Computed values

We ran rev-vdW-DF2 on the surface step AlH2(N(CH3)2)* → AlH(N(CH3)2)* + H* on the Al/Ru-terminated RuAl(110) surface (remark: this method puts whole depositions too far uphill) and found that its reaction energy (each species adsorbed separately) is 0.06 eV.
When the HF* → F* + H* elementary step on the (112) facet of tetragonal WSi2 (Si termination, 12.1 F/nm² precoverage) (surface cell area 1.24 nm²) is calculated with r2SCAN+rVV10//rev-vdW-DF2 (remark: not checked against measurements; the surface itself rearranges; an adsorbed state may be short-lived; the layer has a lower arrangement that the search missed; the search may have missed a lower arrangement of the layer; may include a further rebuilding of the surface), the reaction energy (each species adsorbed separately) is -1.06 eV.
We ran RPBE//r2SCAN+rVV10 on the etch step *Ru + *OH + HCl(g) → *Ru-Cl + H2O(g) (HCl turning OH into H2O; once the site has reacted with 1 HCl) on RuO2(110) at zero adsorbate coverage (1.18 nm² surface cell) (remark: not checked against measurements; its electronic state is in doubt; r2SCAN+rVV10's magnetism here may be an artefact) and found that its reaction energy (from the separated reactants to the separated products) is 0.56 eV, its reaction energy (from the separated reactants to the separated products, at the best site found) is -0.18 eV and its reaction energy (from the separated reactants to the adsorbed products, before desorption) is -0.88 eV.
When the dissociation of adsorbed CCHCHCHCO into adsorbed CCHCHCHC and O on Rh(100) is calculated with r2SCAN+rVV10//rev-vdW-DF2 (remark: not checked against measurements), the reaction energy (each species adsorbed separately) is -0.23 eV.
When CHC(O)CC(CH)O* → CHC(O)CCO* + CH* on Ir(100) is calculated with optB88-vdW//rev-vdW-DF2 (remark: not checked against measurements), the reaction energy (each species adsorbed separately) is -0.07 eV.
When the reaction Zr(CH3)CpCl2* → ZrCpCl2* + CH3* on Al-terminated D023-ZrAl3(110) is calculated with optB88-vdW//rev-vdW-DF2 (remark: this method puts whole depositions too far uphill), the reaction energy (each species adsorbed separately) is -0.49 eV.
We ran optB88-vdW//rev-vdW-DF2 on CO2* → CO* + O* on Si/Ti-terminated Ti5Si3(0001) (remark: not checked against measurements; the program warned about an electronic state; an adsorbed atom has sunk below the surface) and found that its reaction energy (each species adsorbed separately) is -3.14 eV.
When the reaction O-H* + Zr(NMe2)4 → O-Zr(NMe2)3* + HNMe2 (first ligand exchange) on OH-terminated amorphous InGaZnO4 (6.9 OH nm⁻²) (1.16 nm² supercell) is calculated with HSE06-D3(BJ)//r2SCAN+rVV10 (remark: not checked against measurements; one patch of a glass that a learned potential made), the reaction energy (from the separated reactants to the separated products) is -1.90 eV, the reaction energy (from the separated reactants to the separated products, at the best site found) is -2.50 eV, the reaction energy (from the separated reactants to the adsorbed products, before desorption) is -2.94 eV and the desorption energy of the gaseous product is 1.04 eV.
We ran rev-vdW-DF2 on r2SCAN+rVV10 geometries on the reaction La-O + HBr → La-Br + H-O of one molecule with one La-O bond in La2Si2O7 in non-crystalline form (reaction at one typical 2.46 Å bond, where the attacked La has 6 O ligands and the departing O binds 1 Si and 2 La at 120° and 132° to that bond) (remark: the same calculation in r2SCAN+rVV10 missed its lab check on reaction energies; a learned potential made the glass; other bonds change too; the search is unsure in glasses with a metal; the molecule falls apart with no barrier; includes a lasting rearrangement of the glass) and found that its reaction energy (from the free gas and the empty glass, negative if favourable) is 0.23 eV.
We ran HSE06-D3(BJ)//r2SCAN+rVV10 on the reaction Ti(NMe2)4 → Ti(NMe2)3* + NMe2* (dissociative adsorption) on bare Ge(100), with buckled dimers (p(2×2)) (1.28 nm² surface cell) (remark: not checked against measurements) and found that its reaction energy (from the separated reactants to the product) is -2.12 eV and its reaction energy (from the separated reactants to the product, at the best site found) is -2.61 eV.
We ran RPBE//rev-vdW-DF2 on ring opening of adsorbed cyclo[CCCHCH2CHCCHCH] to CCHCH2CHCCHCHC* on Pt(111) (remark: not checked against measurements) and found that its reaction energy (each species adsorbed separately) is -0.81 eV.
When SiCl2F* → SiClF* + Cl* on the Si/Ti-terminated C54-TiSi2(131) surface (lattice parameters a < b < c) is calculated with r2SCAN+rVV10//rev-vdW-DF2 (remark: not checked against measurements), the reaction energy (each species adsorbed separately) is -0.94 eV.
We ran r2SCAN+rVV10 on the etch step (*O)2SiF2 + HCl(g) + NH3(g) → (*O)SiClF2 + *OH + NH3(g) (HCl breaking the Si-O back bond, with NH3 as the proton's relay; once the site has reacted with 1 HF) on low-cristobalite SiO2(101) carrying 4.9 single silanol (≡Si–OH) sites per nm² (1.63 nm² surface cell) (remark: not checked against measurements) and found that its reaction energy (from the separated reactants to the separated products) is 0.16 eV, its reaction energy (from the separated reactants to the separated products, at the best site found) is 0.01 eV and its reaction energy (from the separated reactants to the adsorbed products, before desorption) is -0.60 eV.
We ran optB88-vdW//rev-vdW-DF2 on CHCHCCHCH(ads) → CHCHCCHC(ads) + H(ads) on Al/Cu-terminated η2-CuAl(001) in the b < c < a axis setting (remark: not checked against measurements) and found that its reaction energy (each species adsorbed separately) is 1.03 eV.
We ran r2SCAN+rVV10//rev-vdW-DF2 on the dissociation step H2(a) → 2 H(a) over Mo(110) with an adlayer of 1.8 CH2CHCHCH2 per nm² (surface cell area 1.12 nm²) (remark: not checked against measurements; the layer has a lower arrangement that the search missed) and found that its reaction energy (each species adsorbed separately) is -1.33 eV.
When the reaction Al-O + HBr → Al-Br + H-O of one molecule with one Al-O bond in amorphous Al3O3N (mean over 3 typical bonds) is calculated with r2SCAN+rVV10 (remark: this method missed its lab check on reaction energies; a learned potential made the glass; the search is unsure in glasses with a metal; many such bonds gave no path; at some sites the attacked bond doesn't fully break; at some sites it includes a lasting rearrangement of the glass), the reaction energy (from the free gas and the empty glass, negative if favourable) is 3.39 eV.
When the elementary step Al(CH3)3* → Al(CH3)2* + CH3* on NiAl(110) (Al/Ni termination) precovered with 7.5 CH3 per nm² (surface cell area 0.94 nm²) is calculated with RPBE//rev-vdW-DF2 (remark: this method puts whole depositions too far uphill; the layer rearranges into a higher form than its reference, and a lower one may exist; an adsorbed state may be short-lived; the layer rearranges into a lower form than its reference; the layer has a lower arrangement that the search missed), the reaction energy (each species adsorbed separately) is 1.22 eV.
We ran RPBE//r2SCAN+rVV10 on the reaction Si2Cl6(g) → SiCl3* + SiCl3* (dissociative adsorption) at neighbouring atoms of two dimers in one row (bare Si and bare Si) on otherwise H-terminated Si(001)-(2×1) (2.36 nm² surface cell) (remark: not checked against measurements) and found that its reaction energy (from the separated reactants to the product) is -1.45 eV.
We ran ωB97M-V//r2SCAN+rVV10 on the ligand transfer Cl* + Sn(acac)2 → acac* + SnCl(acac), which hands acac to a top Cu atom (originally bonded to 3 Cl) on CuCl surface with (110) orientation (1.60 nm² surface cell) (remark: not checked against measurements; the whole slab distorted, so it may not be the real surface) and found that its reaction energy (from the separated reactants to the separated products, in the surface's lowest form found) is 0.33 eV.
When the reaction Al(CH3CH(CH2)CH3)I* → AlI* + CH3CH(CH2)CH3* on Al/Cu-terminated θ-CuAl2(101) is calculated with RPBE//rev-vdW-DF2 (remark: this method puts whole depositions too far uphill), the reaction energy (each species adsorbed separately) is -0.05 eV.
When the reaction Al(CH3)2Cl* + NiCl2* → Al(CH3)2Cl2* + NiCl* on Al-terminated Ni2Al3(10-11) is calculated with rev-vdW-DF2 (remark: this method puts whole depositions too far uphill), the reaction energy (each species adsorbed separately) is 0.07 eV.
We ran optB88-vdW//rev-vdW-DF2 on the reaction CH2CHCH2* → CH2CHCH* + H* on Si-terminated MnP-type RhSi(011) (axes b < a < c) precovered with 6.3 Cl per nm² (surface cell area 1.58 nm²) (remark: not checked against measurements) and found that its reaction energy (each species adsorbed separately) is -0.01 eV.
We ran rev-vdW-DF2 on the reaction Ti(N(CH3)2)2(NH3)(Cp)* → Ti(HN(CH3)2)(N(CH3)2)(NH2)(Cp)* on N/Ti-terminated TiN(100) (remark: this method puts whole depositions too far uphill) and found that its reaction energy (each species adsorbed separately) is -0.12 eV.
We ran RPBE//r2SCAN+rVV10 on the ligand transfer Cl* + Sn(acac)2 → acac* + SnCl(acac), which hands acac to a top Cu atom (originally bonded to 4 Cl) on CuCl2 surface with (001) orientation (1.67 nm² surface cell) (remark: not checked against measurements; a lower magnetic state may exist; its electronic state is in doubt) and found that its reaction energy (from the separated reactants to the separated products, in the surface's lowest form found) is 0.41 eV.
We ran RPBE//rev-vdW-DF2 on the reaction HfH(NH2)CpCl* → HfH(NH2)Cl* + (Cp)* on Hf/N-terminated HfN(100) (remark: this method puts whole depositions too far uphill) and found that its reaction energy (each species adsorbed separately) is 0.94 eV.
We ran PBE0-D3(BJ) on r2SCAN+rVV10 geometries on the reaction Si-CH3 + H2S → Si-SH + CH4 of one molecule with one Si-CH3 bond in amorphous carbon-doped silicon oxide (SiCOH) with a methyl/Si molar ratio of one third (represented by Si30C10O55H30) (at a typical Si–C linkage of 1.84 Å, target Si bonded to 3 O and 1 C, leaving C to 3 H and 1 Si, with Si–C–X angles of 110°, 111° and 111°) (remark: the same calculation in r2SCAN+rVV10 missed its lab check on reaction energies; the glass is a bond-switching model) and found that its reaction energy (from the free gas and the empty glass, with the by-product removed to the gas, negative if favourable) is -0.62 eV.
We ran r2SCAN+rVV10 on the etch step (*N)3Si(OH) + H2O(g) → (*N)2Si(OH)2 + *NH (H2O breaking the Si-N back bond, with a neighbouring group of the surface as the proton's relay) on amorphous Si3N4 with 4.3 NH2 and 4.3 NH per nm² (at the Si that starts bonded to O at 1.65, N at 1.73, N at 1.78 and N at 1.79 Å, whose 1.73 Å bond breaks, 1.16 nm² cell) (remark: not checked against measurements; its edge-sharing tetrahedra may be unusually reactive; one patch of a glass that a learned potential made; one site of one small amorphous model; the surface is metastable, as it has a lower form) and found that its reaction energy (from the separated reactants to the product) is -0.33 eV.
We ran PBE0-D3(BJ) on r2SCAN+rVV10 geometries on the reaction Al-N + CH3OH → Al-OCH3 + H-N of one molecule with one Al-N bond in AlN in non-crystalline form (single representative site, r(Al–N) = 1.89 Å, 4 N on the attacked Al, 4 Al on the leaving N, angles to the bond 100°/121°/122°) (remark: the same calculation in r2SCAN+rVV10 missed its lab check on reaction energies; a learned potential made the glass; other bonds change too; the search is unsure in glasses with a metal; the molecule falls apart with no barrier; the attacked bond doesn't fully break) and found that its reaction energy (from the free gas and the empty glass, negative if favourable) is 4.72 eV.
When the reaction CH4* → CH3* + H* on Ni-terminated δ-Ni2Si(100) (axes b < a < c) precovered with 7.6 CH3 per nm² (1.05 nm² cell) is calculated with RPBE//rev-vdW-DF2 (remark: not checked against measurements; the layer rearranges into a higher form than its reference, and a lower one may exist; the search may have missed a lower arrangement of the layer), the reaction energy (each species adsorbed separately) is 2.41 eV.
When Si2H6* → SiH3SiH2* + H* on CsCl-type RuSi(110), Ru/Si termination, 2.1 C(CH2)3 per nm² precoverage (0.97 nm² cell, tmm: trimethylenemethane) is calculated with RPBE//rev-vdW-DF2 (remark: not checked against measurements; an adsorbate has partly split; it may split as it lands; a bond is so stretched that an adsorbate may be little more than its pieces), the reaction energy (each species adsorbed separately) is -0.19 eV.
We ran HSE06-D3(BJ)//r2SCAN+rVV10 on the etch step *GaF + HCl(g) → *GaF-Cl + H (on 1 N), where Cl is shared with Ga (HCl splitting its H-Cl bond) on GaN(0001) with 0.75 ML F (relative to top-layer Ga) (Ga site with initial d(Ga–F) = 1.77 Å and d(Ga–N) = 1.95, 1.97, 1.97 Å, 1.05 nm² supercell) (remark: not checked against measurements; other bonds change too; the polar slab has an unscreened field) and found that its reaction energy (from the separated reactants to the product) is -0.81 eV.
We ran RPBE//rev-vdW-DF2 on the elementary step cyclo[CH(SiI3)CHCHCHCH]* → cyclo[CH(SiI2)CHCHCHCH]* + I* on NiSi(010) with mixed Ni/Si termination (lattice setting b < a < c) (remark: not checked against measurements; a bond is so stretched that an adsorbate may be little more than its pieces) and found that its reaction energy (each species adsorbed separately) is -1.08 eV.